Simulation summary

At the TM level, Hf4N3 (R-3m) (-3% biaxial strain in the (0001) plane) shows a density of electronic states g(E) within roughly 0.2 eV on either side of the Fermi level of 0.443 states/eV per atom.

At the DFT-LDA level, rhombohedral Cu3 O2 (R-3m, rhombohedral) shows a density of electronic states g(E) within roughly 0.2 eV on either side of the Fermi level of 0.856 states/eV per atom and a max. atomic spin moment m<sub>s</sub> of 0.000 Bohr magnetons.

At the r2SCAN+SOC level, Cu2InSn (Amm2) shows a density of electronic states g(E) within roughly 0.2 eV on either side of the Fermi level of 0.291 states/eV per atom and an average Fermi velocity of 12.03 10⁵ m/s.

At the GGA-PBEsol level, tetragonal Co1 Mn1 Zn2 (I4/mmm, tetragonal) (at 3 GPa) shows a density of electronic states g(E) within roughly 0.2 eV on either side of the Fermi level of 0.559 states/eV per atom, an average Fermi velocity of 4.214 10⁵ m/s, a spin polarization around the Fermi energy of -37.69 %, an arithmetic mean of the Voigt and Reuss shear moduli of 59.04 GPa, a VRH Young's modulus of 157.8 GPa and a second-order elastic constant C<sub>11</sub> of 195.2 GPa.